First-principles data

At the DFT (r2SCAN) level, an O vacancy in amorphous In-Al oxide (In:Al = 2:1) (mean over sites, Fermi level at the conduction band minimum, against ½O2) (remark: a learned potential made the glass; not checked against measurements; some of its traps are shallow in r2SCAN, and may ionise in a larger cell) shows an E_form, charge state 0 of 3.90 eV. At the HISS level, a Ge vacancy near the interface of SiO2 on Si0.75Ge0.25(001) strained to Si (2.1 Å into the Si0.75Ge0.25 from interface 1, at a site bonded to 1 Ge + 3 Si, Fermi level at the VBM of Si0.75Ge0.25, against Ge) (remark: one site in one model; the defect moves or rebonds away from this site; includes a wider rearrangement of the stack; its rebonding leaves an atom further out short of a bond; not checked against measurements) shows an E_form(q = +1) of 2.20 eV and an E_form(q = -1) of 2.81 eV. At the rev-vdW-DF2 level, SiH2I adsorbed on the silicon-terminated (112) face of tetragonal WSi2 already covered with 5.6 iodine atoms per square nanometer (simulation cell of 1.24 nm² in the surface plane) (remark: this method missed its lab check on clean surfaces; the surface itself rearranges; the layer rearranges into a higher form than its reference, and a lower one may exist; an adsorbed state may be short-lived; the layer has a lower arrangement that the search missed; may include a further rebuilding of the surface) shows a ΔEf (vs. SiH4(g), HI(g), H2(g)) of -0.69 eV and an adsorption energy penalty vs. the clean surface (positive = weaker binding) of 1.05 eV. According to optB88-vdW//rev-vdW-DF2, Al(Me-amd) adsorbed on Al-terminated NiAl(100) (Me-amd: N,N'-dimethylacetamidinate) (remark: the same calculation in rev-vdW-DF2 missed its lab check) has a formation energy taking Al(s), CH4(g), NH3(g) and H2(g) as the reference states of 1.18 eV. According to HISS, a missing Ge atom close to the SiO2/Ge(001) heterointerface (in Ge, 7.7 Å from interface 1, site coordinated by 4 Ge, EF at the Ge VBM, chemical potential referenced to Ge) (remark: one site in one model; not converged with the cell's size; not checked against measurements) has an E_form(q = +1) of 3.99 eV, an E_form(q = 0) of 3.95 eV, an E_form(q = -1) of 4.07 eV, an E_form(q = -2) of 4.50 eV and an E_form(q = -3) of 5.30 eV. At the rev-vdW-DF2 level, the AlH(CH3) adsorbate on the Al/Ru-terminated RuAl(110) facet (remark: this method missed its lab check) shows a formation energy relative to Al(s) and CH4(g) of -1.68 eV. According to HISS, interstitial Si near the interface of HfO2/SiO2 on Si(001) (2.5 Å into the amorphous HfO2 from interface 2, the first interface of SiO2 with HfO2, bonded to 1 Hf + 3 O at charge +2, bonded to 1 Hf + 3 O at charge 0, Fermi level at the VBM of Si, against Si) (remark: one site in one model; not checked against measurements) has an E_form(q = +1) of 0.92 eV. At the optB88-vdW//rev-vdW-DF2 level, C2H5 on F/Rh(111) at an F precoverage of 9.9 atoms/nm² (simulation cell of 1.01 nm² in the surface plane) (remark: the same calculation in rev-vdW-DF2 missed its lab check on clean surfaces) shows an energy of formation from CH4(g) and H2(g) of 0.83 eV and an adsorption energy penalty vs. the clean surface (positive = weaker binding) of -0.08 eV. At the RPBE//rev-vdW-DF2 level, Ru(Me-amd)(CO) adsorbed on Ru(10-15) precovered with 11.8 O per nm² (1.35 nm² cell, Me-amd: N,N'-dimethylacetamidinate) (remark: the same calculation in rev-vdW-DF2 missed its lab check on clean surfaces; the search may have missed a lower arrangement of the layer) shows a reaction energy of formation from solid ruthenium and the gases CH4, NH3, H2O and H2 of 7.91 eV. At the r²SCAN+rVV10//rev-vdW-DF2 level, CH2CCHC on N/Ir(111) at an N precoverage of 3.9 atoms/nm² (simulation cell of 1.03 nm² in the surface plane) (remark: the same calculation in rev-vdW-DF2 missed its lab check on clean surfaces) shows an energy of formation from CH4(g) and H2(g) of 4.68 eV and an adsorption energy penalty vs. the clean surface (positive = weaker binding) of 0.85 eV. According to hybrid DFT (HSE06), an Al vacancy in the near-interface region of Si3N4 on polar-face Al0.25Ga0.75N (5.8 Å into the Al0.25Ga0.75N from interface 1, the metal face, (0001), of Al0.25Ga0.75N against Si3N4, at a site bonded to 4 N, Fermi level at the VBM of Al0.25Ga0.75N, against fcc Al) (remark: one site in one model; a hybrid's energy for a metal is a doubtful reference; not checked against measurements) has an E_form(q = 0) of 9.74 eV, an E_form(q = -1) of 11.31 eV and an E_form(q = -2) of 12.96 eV. At the DFT (r2SCAN) level, a neutral Mo vacancy in Mo3Si (space group Pm-3n) (rich limits set by the pure elements or spontaneous vacancies, ignoring other compounds) (remark: not checked against measurements) shows an E_f (Mo-rich) of 2.22 eV and an E_f (Si-rich) of 1.78 eV. According to rev-vdW-DF2, the SiBrCH3 adsorbate on a Si/Ti-terminated (131) slab of C54-type TiSi2 (bulk axes a < b < c) (remark: this method missed its lab check; some starts fell apart, so it may be short-lived) has a formation energy referenced to gas-phase CH4, SiH4, HBr and H2 of -1.92 eV. At the RPBE//rev-vdW-DF2 level, SiHI2 adsorbed on Si-terminated MnP-structured RhSi(011) (b < a < c) precovered with 8.2 I nm⁻² (simulation cell of 1.58 nm² in the surface plane) (remark: the same calculation in rev-vdW-DF2 missed its lab check on clean surfaces; the layer rearranges into a higher form than its reference, and a lower one may exist) shows a ΔEf (vs. HI(g), SiH4(g), H2(g)) of 1.58 eV. At the optB88-vdW//rev-vdW-DF2 level, CH3N(CH3)CHC(CH2)O adsorbed on Ni/Si-terminated NiSi(010) (axes b < a < c) (remark: the same calculation in rev-vdW-DF2 missed its lab check) shows a formation energy referenced to gas-phase CH4, H2O, NH3 and H2 of 3.26 eV. At the optB88-vdW//rev-vdW-DF2 level, Al(CH3)Cl adsorbed on η2-CuAl(001) terminated by Al and Cu (axes b < c < a) (remark: the same calculation in rev-vdW-DF2 missed its lab check) shows a formation energy taking Al(s), CH4(g), HCl(g) and H2(g) as the reference states of -1.83 eV.